DFT results

According to HSE06, an Al substitutional on Sn (AlSn) in As1 Au1 Sn1 (space group No. 156) (site fraction 1/9) has a DOS near EF (about ±0.4 eV) of 0.386 states/eV per atom.